Calculated properties

* β-K2SO4-type Tl2SeO4: derived from HSE06, and from the study of self-trapping (r2SCAN+rVV10, with the carrier's self-interaction removed), with any spin-orbit correction calculated bandgap with any SOC correction, minus the depth of the hole polaron level 2.05 eV
* orthorhombic Hf3MnN (hafnium manganese nitride) (Cmcm, No. 63), (130) surface plane: the study of a molecule's splitting in DFT (r2SCAN, on a path from the gas that only a learned potential relaxed) (remark: on (130)) Ea(H2O(g) dissociative adsorption, r2SCAN) 0.00 eV
* orthorhombic SnAu2TeS2 (Imm2, No. 44), (010) surface plane: r2SCAN+rVV10 γ_surf 0.2 J/m²
* monoclinic Ho3Te2Se2 (C2/m, No. 12): r2SCAN+rVV10 formation energy from the elements -1.9 eV atom⁻¹
* tetragonal CaMo2O4 (calcium molybdenum oxide) (I-4m2, No. 119): r²SCAN atomic volume 12 Å³/atom
* KPtAs (P63/mmc): r²SCAN shear modulus G 18 GPa, E-modulus 47 GPa
* CdIn2GeN4 (Pmn21): HSE calculated E_gap 1.4 eV
* Na2Te2 (P63/mmc): r2SCAN+rVV10 atomic volume 31 Å³/atom